Computed values

Within rev-vdW-DF2, cadmium mercury sulfide (CdHgS2) (P-6m2) is found to have a density of 5.524 g/cm³, a mean distance to the nearest neighbour of 2.494 Å, a lattice constant a of 4.227 Å, a lattice constant c of 14.65 Å and a mean distance from the Hg site to its 4 nearest neighbours of 2.641 Å. CO2 (C2/c) was studied in PBE, where its mean electron effective mass equals 1.09 m_e. Ag3Sb (P-6m2) (+2% biaxial strain in the (0001) plane) was studied in PBEsol, where its strain normal to the (0001) plane equals -2.072 %. Within CHGNet 0.3.0 (machine-learned potential), KF (Fm-3m) (+0.5% uniaxial strain along [111]) is found to have an energy relative to the unstrained cell of 0.033 meV/atom and a uniaxial stress, positive in tension of 0.112 GPa.